DFT results

compound, symmetry, system, theory, remark, surface energy per unit area [J/m^2]
ordered Hf₀.₅Zr₀.₅C (112̄0) surface, "R3̄m, No. 166", slab thickness = 6.6 Å, DFT-PBE, doubtful: it includes the strain energy of another functional's geometry, 3.36
SrFe₂O₃ (100) surface, "Cmmm, No. 65", slab thickness = 7.7 Å, revPBE, doubtful: it includes the strain energy of another functional's geometry, 0.53
Fe3NiB2, Fmm2, "(110) surface, 7.0 Å film", DFT (LDA), -, 3.18
wurtzite CdSe (101̄0) surface, "P6₃mc, No. 186", slab thickness = 7.6 Å, DFT-r2SCAN, -, 0.32
LiAg2Ge, Fm-3m, "(110) surface, 11.4 Å film", DFT-PBE, -, 0.65
Sr2TiSnO6, I4/m, "(100) surface, 8.4 Å film", DFT-PBEsol, -, 1.15
KCaCO₃F (112̄0) surface, "P6̄m2, No. 187", slab thickness = 10.3 Å, DFT (LDA), doubtful: it includes the strain energy of another functional's geometry, 0.54
NiAu (101̄0) surface, "R3̄m, No. 166", slab thickness = 4.1 Å, EAM (force field), -, 1.35
WRh₃ (0001) surface, "P6₃/mmc, No. 194", slab thickness = 6.6 Å, DFT-PBEsol, doubtful: it includes the strain energy of another functional's geometry, 2.96
Ta₂NbN₃ (101̄0) surface, "P6̄2c, No. 190", slab thickness = 13.5 Å, DFT-PBEsol, -, 3.45
ordered Ca₀.₅Sr₀.₅O₂ (100) surface, "I422, No. 97", slab thickness = 4.9 Å, DFT-PBEsol, -, 1.01
GaAlO₃ (112̄0) surface, "R3c, No. 161", slab thickness = 7.3 Å, PBE+D3(BJ), doubtful: it includes the strain energy of another functional's geometry, 1.97
KF, Fm-3m, "(001) surface, 5.3 Å film", DFT (LDA), doubtful: it includes the strain energy of another functional's geometry, 0.28
TiGeSi (001) surface, "C2/c, No. 15", slab thickness = 6.5 Å, DFT-r2SCAN, -, 1.83
NiO₂ (110) surface, "I4/m, No. 87", slab thickness = 13.3 Å, PET-MAD-S 1.6 (machine-learned potential), -, 0.81
Ba2LaNbO6, C2/m, "(010) surface, 12.3 Å film", AM05, doubtful: it includes the strain energy of another functional's geometry, 0.97